Computed values

When orthorhombic Na4C4P3N (space group Pmm2, orthorhombic) is calculated with PBEsol, the formation energy per atom is 0.51 eV per atom. When tetragonal CO2 (space group P4_2/mnm, tetragonal) is calculated with RPA@r2SCAN, the total-energy difference E − E_Pnma is -7.89 meV per atom.